compound  method  remark  formation energy relative to CH4(g), H2O(g) and H2(g) [eV]
CH2COH adsorbed on Ni(111)  RPBE//rev-vdW-DF2  the same calculation in rev-vdW-DF2 missed its lab check  3.46